DFT results

Compound & Symmetry & Case & Method & Calculated band gap [eV] \\
\hline
Pd$_5$Sn$_2$(110) & Ibam, No. 72 & 11.5 Å thick film & HSE06 & 0.00 \\
BaCu4As2 & R-3m & (10-10) surface, 3.6 Å film & HSE06 & 0.00 \\
As$_4$TiZr$_3$(11$\bar{2}$0) & P3m1, No. 156 & 9.3 Å thick film & PBEsol & 0.00 \\
O$_4$ScTa & Cmmm, No. 65 & - & B3LYP & 4.49 \\
Ag$_7$Au$_2$(10$\bar{1}$0) & P$\bar{6}$2m, No. 189 & 6.9 Å thick film & HSE06 & 0.00 \\
Cu8Sb & I4/mmm & - & HSE06 & 0.00 \\
Hf4SiP & P4/mcc & (101) surface, 4.0 Å film & MVS & 0.00 \\
ClSbSe & P2$_1$/m, No. 11 & sheet, 3-layer slab & HSE06+D3(BJ) & 1.53 \\